We ran vdW-DF-cx on CdZnZr4O (P-1) (remark: doubtful: it includes the strain energy of another functional's geometry) and found that its mixing energy relative to Zr4Zn2O and Zr4Cd2O in the C2/m structure is 17.66 meV per atom.